Simulation summary

| formula | system | method | remark | ²⁵Mg Fermi contact term a_iso [MHz] | ²⁵Mg axial hyperfine parameter b (A∥ = a + 2b) [MHz] |
|---|---|---|---|---|---|
| rock-salt magnesium oxide | C_O, charge -1, spin 1/2, about D3d symmetry, nucleus: Mg with 5 O at 2.10 to 2.17 Å and 1 C at 2.11 Å, 2.11 Å from the atom with the most spin, mean of 6 alike | DFT-HSE06 | the isotropic part lacks core polarization | -7.75 | -1.35 |